When a Ga atom (bonded to 4 O at 1.81 to 1.92 Å) in amorphous InGaZnO4 of low density (4.75 g/cm³) (defect-free, quenched sample 1) is calculated with HSE06 on r2SCAN geometries (remark: such values missed their lab check; a learned potential made the glass; the sign means little, as η is near 1), the ⁷¹Ga QCC (C_Q) is 18.1 MHz.